Calculated properties

With rev-vdW-DF2, we obtain for MgSn3O4 (space group P4mm) an electron effective mass m* of 0.49 m_0. Calculations on In$_{5}$AlP$_{6}$ (space group #8) (+3% strain applied along the [001] axis) with RPBE yield an electron effective mass m* of 0.08 m_0. Calculations on defect chalcopyrite ZnGa$_{2}$Se$_{4}$ with PBEsol yield an electron effective mass m* of 0.13 m_0. Calculations on SrAl$_{2}$HfO$_{6}$ (space group #121) with r2SCAN yield an electron effective mass m* of 1.13 m_0. Calculations on GaBiO4 (space group P3121) (-1.5% biaxial strain in the (0001) plane) with PBE yield an electron effective mass m* of 0.38 m_0. With PBEsol, we obtain for Cd$_{3}$SSe$_{2}$ (space group #146) (under biaxial strain of +3% in the (0001) plane) an electron effective mass m* of 0.07 m_0. Calculations on Ba3Lu2S6 (space group I4/mmm) with PBEsol yield an electron effective mass m* of 0.88 m_0. Calculations on Ba$_{2}$ScTaO$_{6}$ (space group #123) with PBE yield an electron effective mass m* of 0.46 m_0. Calculations on Mg$_{2}$TiO$_{4}$ (space group #227) (keeping the Mg$_{2}$SiO$_{4}$ lattice) with rev-vdW-DF2 yield an electron effective mass m* of 2.11 m_0. With PBEsol, we obtain for YSc$_{4}$In$_{2}$N$_{7}$ (space group #160) (under biaxial strain of -1% in the (11$\bar{2}$0) plane) (remark: doubtful) an electron effective mass m* of 0.47 m_0. Calculations on ScAgF$_{4}$ (space group #166) with PBE yield an electron effective mass m* of 0.66 m_0. With SCAN, we obtain for Ga$_{3}$Al$_{2}$P$_{3}$As$_{2}$ (space group #160) an electron effective mass m* of 0.36 m_0.